| Compound | Symmetry | System | Method | Remark | Result |
|---|---|---|---|---|---|
| antiperovskite MgCNi3 | - | -1% equibiaxial strain in (001) | PBEsol | - | bulk resistivity × MFP, c direction 10.88 10⁻¹⁶ Ω m²; energy relative to the unstrained structure 2.644 meV/atom; avg. in-plane stress (+ = tension) -4.119 GPa |
| Rh2CaP2 | I4/mmm | - | PBEsol | - | bulk resistivity × MFP, c direction 12.66 10⁻¹⁶ Ω m² |
| Ni2CaP2 | I4/mmm | - | r2SCAN | - | bulk resistivity × MFP, c direction 10.25 10⁻¹⁶ Ω m² |
| Au5Ba | P6/mmm | - | PBEsol | - | bulk resistivity × MFP, c direction 9.416 10⁻¹⁶ Ω m² |
| α-Zr | P63/mmc | - | PBEsol | - | bulk resistivity × MFP, c direction 9.520 10⁻¹⁶ Ω m² |
| CuTi | P4/mmm | cell parameters taken from TiAl | r2SCAN | doubtful | bulk resistivity × MFP, c direction 8.937 10⁻¹⁶ Ω m² |
| rock-salt hafnium carbide | Fm-3m | +1% equibiaxial strain in (001) | LDA | - | bulk resistivity × MFP, c direction 29.14 10⁻¹⁶ Ω m² |
| Be | P63/mmc | -2.4% uniaxial strain along [0001] | PBEsol | - | bulk resistivity × MFP, c direction 21.91 10⁻¹⁶ Ω m²; uniaxial normal stress (compression negative) -9.387 GPa |
| B11 TiAg | P4/nmm | - | r2SCAN | - | bulk resistivity × MFP, c direction 20.57 10⁻¹⁶ Ω m² |
| NaAg2 | Fd-3m | +1% biaxial strain in the (001) plane | PBEsol | - | bulk resistivity × MFP, c direction 13.84 10⁻¹⁶ Ω m²; energy relative to the unstrained structure 1.036 meV/atom; avg. in-plane stress (+ = tension) 0.795 GPa |
| L12 Ga3Sc | - | -1.5% equibiaxial strain in (111) | r2SCAN | - | bulk resistivity × MFP, c direction 8.684 10⁻¹⁶ Ω m²; energy relative to the unstrained structure 3.925 meV/atom; avg. in-plane stress (+ = tension) -2.397 GPa |
| Ru2LaSi2 | I4/mmm | cell parameters taken from LaNi2Si2 | r2SCAN | - | bulk resistivity × MFP, c direction 8.548 10⁻¹⁶ Ω m² |